Calculated properties

gas-phase proton-transfer reaction HfCl3F + HCl → HfCl4 + HF by ωB97M-V//ωB97X-D3(BJ) (remark: this method missed its lab check on transition metals' reaction enthalpies) → ΔH of reaction at 298 K 25.4 kJ mol⁻¹, molar Gibbs energy change on reaction at 100 °C and a pressure of 1 bar 31.2 kJ mol⁻¹, molar Gibbs energy change on reaction at 200 °C and a pressure of 1 bar 33.0 kJ mol⁻¹, molar Gibbs energy change on reaction at 300 °C and a pressure of 1 bar 34.8 kJ mol⁻¹, molar Gibbs energy change on reaction at 400 °C and a pressure of 1 bar 36.6 kJ mol⁻¹
homogeneous gas reaction Ti(CH3)Cl3 + CH3 → Ti(CH3)Cl2 + CH3Cl (abstraction route) by ωB97M-V//ωB97X-D3(BJ) (remark: this method missed its lab check on transition metals' reaction enthalpies) → ΔH of reaction at 298 K 33.5 kJ mol⁻¹, molar Gibbs energy change on reaction at 100 °C and a pressure of 1 bar 23.6 kJ mol⁻¹, molar Gibbs energy change on reaction at 200 °C and a pressure of 1 bar 22.0 kJ mol⁻¹, molar Gibbs energy change on reaction at 300 °C and a pressure of 1 bar 20.8 kJ mol⁻¹, molar Gibbs energy change on reaction at 400 °C and a pressure of 1 bar 19.9 kJ mol⁻¹
the gas-phase protolysis CoCl2 + H2O2 → Co(OOH)Cl + HCl by ωB97M-V//ωB97X-D3(BJ) (remark: this method missed its lab check on transition metals' reaction enthalpies) → ΔH of reaction at 298 K 49.7 kJ mol⁻¹, molar Gibbs energy change on reaction at 100 °C and a pressure of 1 bar 47.0 kJ mol⁻¹, molar Gibbs energy change on reaction at 200 °C and a pressure of 1 bar 46.1 kJ mol⁻¹, molar Gibbs energy change on reaction at 300 °C and a pressure of 1 bar 45.0 kJ mol⁻¹, molar Gibbs energy change on reaction at 400 °C and a pressure of 1 bar 43.8 kJ mol⁻¹
gas-phase HBr activation by Pt(CH3)2(CO)2 through oxidative addition to yield PtH(CH3)2Br(CO)2 by PBE0-D3(BJ)//ωB97X-D3(BJ) (remark: the same calculation in ωB97M-V missed its lab check on transition metals' reaction enthalpies; the path may end in a higher isomer of the product) → ΔH of reaction at 298 K -0.4 kJ mol⁻¹
the gas-phase insertion TiCpCl3 + SiF2 → Ti(SiClF2)CpCl2 by PBE0-D3(BJ)//ωB97X-D3(BJ) (remark: the same calculation in ωB97M-V missed its lab check on transition metals' reaction enthalpies) → ΔH of reaction at 298 K -119.9 kJ mol⁻¹
gas-phase proton-transfer reaction TiH3I + H2 → TiH4 + HI by ωB97M-V//ωB97X-D3(BJ) (remark: this method missed its lab check on transition metals' reaction enthalpies) → ΔH of reaction at 298 K 175.0 kJ mol⁻¹, molar Gibbs energy change on reaction at 100 °C and a pressure of 1 bar 172.2 kJ mol⁻¹, molar Gibbs energy change on reaction at 200 °C and a pressure of 1 bar 171.8 kJ mol⁻¹, molar Gibbs energy change on reaction at 300 °C and a pressure of 1 bar 171.6 kJ mol⁻¹, molar Gibbs energy change on reaction at 400 °C and a pressure of 1 bar 171.4 kJ mol⁻¹
gas-phase oxidative addition Ru(CH3)Cp(CO) + H2O → RuH(CH3)Cp(OH)(CO) by PW6B95-D3(BJ)//ωB97X-D3(BJ) (remark: the same calculation in ωB97M-V missed its lab check on transition metals' reaction enthalpies; the path may end in a higher isomer of the product) → ΔH of reaction at 298 K 18.4 kJ mol⁻¹
gas-phase ligand-exchange reaction WF6 + In(CH3)3 → W(CH3)F5 + In(CH3)2F by PBE0-D3(BJ)//ωB97X-D3(BJ) (remark: not checked against measurements) → ΔH of reaction at 298 K 52.4 kJ mol⁻¹
gas-phase abstraction by O from Cu(N,N'-dimethylacetamidinate), giving Cu(CH3NC(CH3)NCH2) + OH, Me-amd: N,N'-dimethylacetamidinate by r²SCAN-D4//ωB97X-D3(BJ) (remark: the same calculation in ωB97M-V missed its lab check on transition metals' reaction enthalpies) → ΔH of reaction at 298 K -145.7 kJ mol⁻¹
gas-phase ligand-exchange reaction WBr5 + SiH2Cl2 → WBr4Cl + SiH2BrCl by ωB97M-V//ωB97X-D3(BJ) (remark: not checked against measurements; strong spin-orbit coupling is left out) → ΔH of reaction at 298 K 4.4 kJ mol⁻¹, molar Gibbs energy change on reaction at 100 °C and a pressure of 1 bar 1.2 kJ mol⁻¹, molar Gibbs energy change on reaction at 200 °C and a pressure of 1 bar 0.2 kJ mol⁻¹, molar Gibbs energy change on reaction at 300 °C and a pressure of 1 bar -0.8 kJ mol⁻¹, molar Gibbs energy change on reaction at 400 °C and a pressure of 1 bar -1.9 kJ mol⁻¹
gas-phase oxidative addition Ir(C2H4)Cp + Cl2 → Ir(C2H4)CpCl2 by PW6B95-D3(BJ)//ωB97X-D3(BJ) (remark: the same calculation in ωB97M-V missed its lab check on transition metals' reaction enthalpies) → ΔH of reaction at 298 K -353.5 kJ mol⁻¹
gas-phase protolysis MoHCp2I + HI → MoCp2I2 + H2 by PW6B95-D3(BJ)//ωB97X-D3(BJ) (remark: the same calculation in ωB97M-V missed its lab check on transition metals' reaction enthalpies) → ΔH of reaction at 298 K -66.6 kJ mol⁻¹